First-principles data

Within r2SCAN+rVV10, CsKO3Sn2 in R32 is found to have a formation enthalpy of -1.61 eV atom⁻¹.
Within r2SCAN+U, Cs2F8Mn3 in P-3m1 is found to have a formation enthalpy of -2.85 eV atom⁻¹.
Within PBE, R8 Si in R-3 is found to have a formation enthalpy of 0.16 eV atom⁻¹.
Within PBE, CsCl-type osmium monosilicide is found to have a formation enthalpy of -0.33 eV atom⁻¹. Experiment gives OsSi (P213) a formation enthalpy of -65.2 kJ/mol (298 K).
CuS2Ta in Pnma was studied in r2SCAN, where its formation enthalpy equals -0.87 eV atom⁻¹.
Within r2SCAN, GeScY in P-62m is found to have a formation enthalpy of -0.85 eV atom⁻¹.
Within r2SCAN+rVV10, ClI2Nb in C2/m is found to have a formation enthalpy of -0.92 eV atom⁻¹.
Within r2SCAN, LuSbO3 in Pnma is found to have a formation enthalpy of -2.53 eV atom⁻¹.
Within r2SCAN, TaWB4 in P-6m2 is found to have a formation enthalpy of -0.33 eV atom⁻¹.
Within r2SCAN+rVV10, tetragonal MoNd2O6 in I4_1/acd is found to have a formation enthalpy of -3.17 eV atom⁻¹.
Within r2SCAN0, cesium fluoborate in P4/nbm is found to have a formation enthalpy of -3.33 eV atom⁻¹. As measured, CsBF4 (Pnma) has a formation enthalpy of -1887.8 kJ/mol (298 K).
Within r2SCAN+D4, I3TaTe in C2/m is found to have a formation enthalpy of -0.43 eV atom⁻¹.
Au4Gd3In3Pt2 in I4/mmm was studied in r2SCAN, where its formation enthalpy equals -0.80 eV atom⁻¹.
Within r2SCAN, Sr2PdGe2O7 in Cmcm is found to have a formation enthalpy of -2.14 eV atom⁻¹.
Within PBE, Cl6LiTi2 in Fdd2 is found to have a formation enthalpy of -1.63 eV atom⁻¹.
UHfN2 in P42/mmc was studied in r2SCAN, where its formation enthalpy equals -1.69 eV atom⁻¹.